| crystal | space group | system | functional | r2SCAN-calculated critical temperature for superconductivity at an electron doping level of 0.1 per atom [K] | anisotropic T$_{c}$ at a doping of 0.1 electrons per atom (r2SCAN) [K] | e-ph coupling parameter for 0.1 excess electrons per atom using the r²SCAN functional | α²F-weighted log-average phonon energy from r2SCAN with 0.1 excess electrons per atom [meV] |
|---|---|---|---|---|---|---|---|
| rhombohedral ordered Cd$_{0.8}$Zn$_{0.2}$O | R$\bar{3}$m, #166 | carriers: electrons, per-atom: 0.1 | r²SCAN | 0.5 | 0.5 | 0.35 | 30.4 |